Computed values

r2SCAN+rVV10 predicts that a (010)-oriented S₄SiSn₂ surface [P2₁/c] (outermost layer S, subsurface S and S, from the bulk band edges) has an E_vac − E_CBM of 3.83 eV. r2SCAN meta-GGA predicts that a random alloy of CuGa0.75B0.25S2 [I-42d] has an average Ga–S nearest-neighbor distance of 2.28 Å and an average B–S nearest-neighbor distance of 1.98 Å. r2SCAN meta-GGA predicts that a dilute Nb dopant in β-elemental tin (remark: it replaces Sn) has an impurity solution energy relative to its pure element of 1.51 eV, a volume change of -6.1 Å³ per solute atom, a μ_solute of 1.0 μB and a maximum binding energy between the solute and a neighbouring vacancy of -0.16 eV. r2SCAN meta-GGA predicts that Coᵢ migration in bulk 2H-tungsten(IV) sulfide (1+ charge state, unpaired electrons: 2) (remark: this method missed its lab check) has a migration energy barrier E_m within the (0 0 1) plane of 0.54 eV. r2SCAN+rVV10 with HSE06 band edges predicts that the selenium vacancy (V_Se) in Ag₂CaSe₄Si [I222] (growth conditions most conducive to defect formation) (remark: further charges may be stable) has a defect formation energy at the valence band maximum (q = 0) of 1.21 eV. r2SCAN with HSE06 band edges gives zirconium incorporated on the neodymium sublattice (Zr_Nd) in Bi₂INdO₄ [P4/mmm] (growth conditions most conducive to defect formation) (remark: further charges may be stable) a defect formation energy E^f for a mid-gap Fermi level of -0.07 eV. r2SCAN meta-GGA predicts that a (0001) slab of cerium nickel arsenide (CeNiAs) [P-6m2] (outermost layer Ce, subsurface NiAs) has a WF of 3.26 eV. PBE0 gives the hafnium vacancy complexed with the oxygen vacancy (V_Hf–V_O) in ordered Hf₀.₅Zr₀.₅O₂ [Pc] (modeled as an ordered alloy) (remark: the host may rearrange around v_Hf–v_O(0)) a transition level (0/2−) above E_v of 1.87 eV.